First-principles data

Pt3Ta on amorphous SiO2
functional: DFT (r2SCAN)
remark: a learned potential made the glass
effective work function (EWF): 4.77 eV
work function of the separated electrode: 4.92 eV
unrelaxed work of adhesion: 0.660 J m-2

GaMg/SiO2
functional: DFT (r2SCAN)
remark: a learned potential made the glass
effective work function (EWF): 3.65 eV
work function of the separated electrode: 3.53 eV
unrelaxed work of adhesion: 0.940 J m-2

Ru3Rh/ZrO2
functional: DFT (r2SCAN)
remark: a learned potential made the glass; this method failed a lab check: effective work function on HfO₂
effective work function (EWF): 4.48 eV

SbY/Al2O3
functional: DFT (r2SCAN)
remark: a learned potential made the glass; this method failed a lab check: effective work function on HfO₂
effective work function (EWF): 3.48 eV

W3Ni on amorphous ZrO2
functional: DFT (r2SCAN)
remark: a learned potential made the glass; this method failed a lab check: effective work function on HfO₂
effective work function (EWF): 4.11 eV

BeRu/HfO2
functional: DFT (r2SCAN)
remark: a learned potential made the glass; this method failed a lab check: effective work function on HfO₂
effective work function (EWF): 4.16 eV

Re3Y/Al2O3
functional: DFT (r2SCAN)
remark: a learned potential made the glass; this method failed a lab check: effective work function on HfO₂
effective work function (EWF): 3.45 eV

PbW/HfO2
functional: DFT (r2SCAN)
remark: a learned potential made the glass; this method failed a lab check: effective work function on HfO₂
effective work function (EWF): 4.13 eV

Ir3Mg on amorphous ZrO2
functional: DFT (r2SCAN)
remark: a learned potential made the glass; this method failed a lab check: effective work function on HfO₂
effective work function (EWF): 4.13 eV

NiSb/SiO2
functional: DFT (r2SCAN)
remark: a learned potential made the glass
effective work function (EWF): 4.58 eV
work function of the separated electrode: 4.51 eV
unrelaxed work of adhesion: 0.058 J m-2

Al3Ca/ZrO2
functional: DFT (r2SCAN)
remark: a learned potential made the glass; this method failed a lab check: effective work function on HfO₂
effective work function (EWF): 3.56 eV

Mo3Sc on amorphous ZrO2
functional: DFT (r2SCAN)
remark: a learned potential made the glass; this method failed a lab check: effective work function on HfO₂
effective work function (EWF): 3.70 eV

Mn on amorphous HfSiO4
functional: DFT (r2SCAN)
remark: a learned potential made the glass; this method failed a lab check: effective work function on HfO₂
effective work function (EWF): 4.40 eV

Mn3Co on amorphous HfO2
functional: DFT (r2SCAN)
remark: a learned potential made the glass; this method failed a lab check: effective work function on HfO₂
effective work function (EWF): 4.15 eV

GaPt/ZrO2
functional: DFT (r2SCAN)
remark: a learned potential made the glass; this method failed a lab check: effective work function on HfO₂
effective work function (EWF): 4.23 eV

Pt3Sb/ZrO2
functional: DFT (r2SCAN)
remark: a learned potential made the glass; this method failed a lab check: effective work function on HfO₂
effective work function (EWF): 4.76 eV

Ir3Co/Al2O3
functional: DFT (r2SCAN)
remark: a learned potential made the glass; this method failed a lab check: effective work function on HfO₂
effective work function (EWF): 5.02 eV

Zr3Mo/HfO2
functional: DFT (r2SCAN)
remark: a learned potential made the glass; this method failed a lab check: effective work function on HfO₂
effective work function (EWF): 3.53 eV

TlZr on amorphous SiO2
functional: DFT (r2SCAN)
remark: a learned potential made the glass
effective work function (EWF): 3.90 eV
work function of the separated electrode: 3.88 eV
unrelaxed work of adhesion: 0.333 J m-2

Mn on amorphous HfO2
functional: DFT (r2SCAN)
remark: a learned potential made the glass; this method failed a lab check: effective work function on HfO₂
effective work function (EWF): 4.04 eV

Zr3Ni/ZrO2
functional: DFT (r2SCAN)
remark: a learned potential made the glass; this method failed a lab check: effective work function on HfO₂
effective work function (EWF): 3.67 eV

Pd3Ca/HfO2
functional: DFT (r2SCAN)
remark: a learned potential made the glass; this method failed a lab check: effective work function on HfO₂
effective work function (EWF): 4.00 eV

AuTa/HfO2
functional: DFT (r2SCAN)
remark: a learned potential made the glass; this method failed a lab check: effective work function on HfO₂
effective work function (EWF): 4.11 eV

Co3Mo on amorphous SiO2
functional: DFT (r2SCAN)
remark: a learned potential made the glass
effective work function (EWF): 4.15 eV
work function of the separated electrode: 4.32 eV
unrelaxed work of adhesion: 1.06 J m-2